First-principles data

Calculations on CsTlCaBrI₃ (#44) with HISS yield a conduction-band effective mass of 0.76 m_0. With r2SCAN, we obtain for PbBe₂ZnSe₄ (#6) a conduction-band effective mass of 0.49 m_0. Calculations on LiLaS2 (I41/amd) with r2SCAN yield a conduction-band effective mass of 0.70 m_0. With PBEsol, we obtain for ordered MgTe₀.₇₅S₀.₂₅ (#215) a conduction-band effective mass of 0.21 m_0. Calculations on BaBi2S2O4 (C2) with r2SCAN yield a conduction-band effective mass of 0.35 m_0. With r²SCAN+rVV10, we obtain for MgWSe₄ (#15) (remark: doubtful: the gap is so narrow that the bands may be inverted) a conduction-band effective mass of 0.76 m_0. Calculations on Ba₂MgO₂I₂ (#139) with PBEsol yield a conduction-band effective mass of 0.94 m_0. With HSE06, we obtain for TaNb₂N₅ (#36) a conduction-band effective mass of 0.45 m_0. With PBEsol, we obtain for Fr₃CsCuBr₃ (#38) a conduction-band effective mass of 0.56 m_0. With HSE06, we obtain for SrCdOSe (#186) a conduction-band effective mass of 0.21 m_0. Calculations on Cd₂ZnSeTe₂ (#119) with HISS yield a conduction-band effective mass of 0.12 m_0. Calculations on ZnSiO₃ (#2) with optB88-vdW yield a conduction-band effective mass of 0.42 m_0. With PBEsol, we obtain for ScYSe3 (P21/m) a conduction-band effective mass of 0.83 m_0. Calculations on Ba₂Ca₄Se₅S (#5) with PBEsol (remark: doubtful) yield a conduction-band effective mass of 0.38 m_0. With TASK, we obtain for Mg₂AgAlS₄ (#121) a conduction-band effective mass of 0.35 m_0. With r2SCAN, we obtain for In2Al5As6P (R3m) a conduction-band effective mass of 0.34 m_0. Calculations on InNbF₆ (#225) with vdW-DF yield a conduction-band effective mass of 4.10 m_0. With PBEsol, we obtain for CsMgTlF₄ (#107) (remark: doubtful) a conduction-band effective mass of 0.61 m_0. Calculations on Mg₄SSe₂Te (#25) with TASK yield a conduction-band effective mass of 0.34 m_0. With PBEsol, we obtain for Pb₂Cd₂S₃Se (#166) a conduction-band effective mass of 0.20 m_0. With rVV10, we obtain for ScSbSeTe₂ (#12) a conduction-band effective mass of 0.62 m_0. With r2SCAN, we obtain for Y₂ScInN₄ (#160) a conduction-band effective mass of 0.40 m_0. Calculations on YAsV₂O₈ (#119) with LDA yield a conduction-band effective mass of 1.36 m_0. Calculations on Cu₂Ga₂Se₃S (#5) with r²SCAN+D3(BJ)-ATM yield a conduction-band effective mass of 0.11 m_0.